Simulation summary

CH3C adlayer on the Si-terminated NiSi2(111) surface, 1.15 nm² cell / rev-vdW-DF2 / work function Φ at 0.9 nm⁻²: 4.59 eV / adsorbate Bader charge, averaged over the adlayer, at 0.9 adsorbates/nm²: -1.37 e
pseudomorphic Fe overlayer on Cu(110), 3 monolayers / r2SCAN+rVV10 / surface work function: 3.90 eV / shortest adlayer–Cu(substrate) interatomic distance, first adlayer: 2.52 angstrom / mean Bader charge per first-layer atom: 0.19 e / unsigned Hirshfeld spin moment per atom in the outermost layer: 3.21 Bohr magnetons / d-band centre of the outermost atomic layer, referenced to the Fermi energy: -1.44 eV